Computed values

[HSE06 ΔSCF on r2SCAN geometries] amorphous InGaZnO4 of low density (5.53 g/cm³), O atom (neighbours Ga at 1.86 Å (which has 4 O), Zn at 1.88 Å (4 O), Zn at 1.98 Å (4 O)), defect-free, quenched sample 5 (remark: not checked against measurements; a learned potential made the glass): O 1s XPS binding energy shift vs. the mean over O atoms in the defect-free film = -0.19 eV